DFT results

Within r2SCAN meta-GGA, an O atom (bonded to 2 In and 2 Zn; 3.49 Å from the defect) at an O vacancy holding two H (charge 0; as one H on metal and a hydroxyl; the missing O was bonded to 3 In; nearest metals In at 2.0 Å, In at 2.1 Å, In at 2.3 Å, Zn at 3.0 Å and Zn at 3.2 Å) in amorphous InGaZnO4 (a-InGaZnO4) (remark: not checked against measurements; a learned potential made the glass; it may ionize in a larger cell; includes a lasting rearrangement of the glass; with the core hole its sign may differ) is found to have an initial-state O 1s binding-energy shift (relative to its element's mean in the defect-free film) of 0.18 eV and an initial-state O 1s binding-energy shift (relative to the same atom without the defect) of 0.11 eV.